Computed values

At the r2SCAN+D3(BJ) level, Bi at the Ge position in orthorhombic copper germanate (25% Bi doping) (remark: not the ground state) shows a cell parameter a of 8.184 angstrom, a b of 3.026 angstrom, a c lattice constant of 4.905 angstrom, an average bond length at the dopant site (4 nearest neighbors) of 2.073 angstrom and a ΔV/V (per-atom volumes) of 3.480 %.